DFT results

An isolated sheet of Mo1 Te4 W1 (+1.5% biaxial strain in its plane) was studied in DFT-PBE, where its density of electronic states g(E) within roughly 0.2 eV on either side of the Fermi level equals 0.174 states/eV per atom.

tetragonal Eu1 Hg1 In1 Na1 in #129 was studied in PW91 (remark: doubtful), where its density of electronic states g(E) within roughly 0.2 eV on either side of the Fermi level equals 0.901 states/eV per atom and its electron spin polarization in an energy window around EF equals 32.57 %.

Within HSE06@PBE, α-HAlO2 is found to have a computed min. direct gap of 7.697 eV.

Within PET-OMat-S (machine-learned potential), B2 CoAl (-1% biaxial strain in the (001) plane) is found to have a wavenumber of the lowest-lying optical phonon at the Brillouin zone centre (negative if imaginary) of 330.7 cm⁻¹.